Computed values

When a pair of As_Sb and Sb_As antisite defects in orthorhombic AsSbSe3 (Pnma) (charge: 0) is calculated with r2SCAN+rVV10, the site-exchange energy for two neighboring atoms is 0.17 eV.
When a pair of Pt_Sc and Sc_Pt antisite defects in Cu3Au-type Pt3Sc (charge: 0) is calculated with r²SCAN, the site-exchange energy for two neighboring atoms is 3.16 eV.
When a pair of Ru_Ta and Ta_Ru antisite defects in hexagonal Ru3Ta (P-6m2) (charge: 0) is calculated with r²SCAN, the site-exchange energy for two neighboring atoms is -2.10 eV.
We ran r²SCAN on Ta and W on each other's sites in Ta3W (Immm) (charge: 0) and found that its site-exchange energy for two neighboring atoms is 0.11 eV.
We ran r²SCAN on a pair of Ga_Ta and Ta_Ga antisite defects in tetragonal Ga3Ta5 (I4/mcm) (charge: 0) and found that its site-exchange energy for two neighboring atoms is 2.44 eV.
We ran r²SCAN on a pair of Ba_Zr and Zr_Ba antisite defects in tetragonal BZO (I4/mcm) (charge: 0) and found that its site-exchange energy for two neighboring atoms is 6.19 eV.
We ran r²SCAN on a pair of Ga_Pt and Pt_Ga antisite defects in orthorhombic GaLaPt (Pnma) (charge: 0) and found that its site-exchange energy for two neighboring atoms is 0.77 eV.
When a pair of Ga_Ti and Ti_Ga antisite defects in hexagonal Ga4Ti5 (P6_3/mcm) (charge: 0) is calculated with r²SCAN, the site-exchange energy for two neighboring atoms is 1.50 eV.